When alpha-InCl (P213) is calculated with DFT-PBEsol, the formation energy from the elements is -0.82 eV per atom. In experiments on it, the formation enthalpy is -186.2 kJ/mol, or -0.9649 eV/atom (cubic, 298 K).
When BeI2 (I41/acd) is calculated with revPBE (remark: it relaxed far from the starting structure), the formation energy from the elements is -0.58 eV per atom. As measured, BeI2 (phase not stated) has a formation enthalpy of -189 kJ/mol (298 K).
When L21 Rh2MnSn is calculated with DFT-r2SCAN, the formation energy from the elements is -0.59 eV per atom.
We ran PBE+D3 on NaOsO3 (Pnma) and found that its formation energy from the elements is -1.30 eV per atom.
When CaSiN2 (Pbca) is calculated with SCAN, the formation energy from the elements is -1.45 eV per atom.
When Pd2ZrSn (Fm-3m) is calculated with RPBE, the formation energy from the elements is -0.70 eV per atom.
When spinel CdIn2O4 is calculated with optB88-vdW, the formation energy from the elements is -1.63 eV per atom.
When stannite-type Cu2ZnSnSe4 is calculated with BLYP, the formation energy from the elements is -0.42 eV per atom. Measurements on Cu2ZnSnSe4 (I-4) find a formation enthalpy of -391.91 kJ/mol (298 K, calorimetry from elements).